DFT results

Formula  Symmetry  Case  Functional  Remark  Result
aqueous cleavage of the Si-C bond of Si(OH)3-CH2OH (a cluster model of a low-k film, as made or after a plasma) by acid hydrolysis with H3O⁺  -  explicit solvation by 3 extra waters, 1 molar etchant, dissociative channel  PBE0-D3(BJ)/SMD//B3LYP-D4  this method missed its lab check; the change with temperature is unreliable; probably too high, as the hydronium must stay beside the bond  log10 of the Eyring rate per bond in s⁻¹ (80 °C, 1 mol/L of etchant) -15.0; log10 of the Eyring rate per bond in s⁻¹ (160 °C, 1 mol/L of etchant) -11.7
H-terminated Ge(100)-(2×1) (one H per dimer atom)  -  etch step (*Ge)GeF3 + HCl(g) → *GeH + GeClF3(g) (HCl breaking the last Ge-Ge back bond; once the site has reacted with 2 HF), cell area 1.28 nm²  transition-state theory on RPBE//r2SCAN+rVV10  r2SCAN+rVV10 missed its lab check on barriers; other bonds change too  log10 of the rate of crossing the barrier in s⁻¹ (from the gas at 1 Torr, per free site, 25 °C) -29.5; log10 of the rate of crossing the barrier in s⁻¹ (from the gas at 1 Torr, per free site, 250 °C) -15.7; log10 of the rate of crossing the barrier in s⁻¹ (from the gas at 1 Torr, per free site, 600 °C) -8.2
YNb$_{6}$Sn$_{6}$  #191  geometry optimized at the r²SCAN level  r2SCAN + Boltzmann transport with a constant relaxation time  this method missed its lab check on Hall coefficients for a constant mean free path  ordinary weak-field Hall coefficient at 295 K (negative if electron-like) (field along a) -3.60 ×10⁻¹⁰ m³/C; ordinary weak-field Hall coefficient at 295 K (negative if electron-like) (field along c) 8.29 ×10⁻¹⁰ m³/C; ordinary weak-field Hall coefficient at 295 K (negative if electron-like) (averaged over directions) 0.364 ×10⁻¹⁰ m³/C
gas-phase reaction WCl5 + SiH(NH2)3 → WHCl4 + SiCl(NH2)3  -  second reactant: a molecular model of a hydride on nitride; surface modeled: silicon nitride  PW6B95-D3(BJ)//ωB97X-D3(BJ)  not checked against measurements; another of the model's groups binds in the highest saddle, which may lie too low; strong spin-orbit coupling is left out  activation enthalpy at 298 K (from separated reactants, doublet path) -3.0 kJ/mol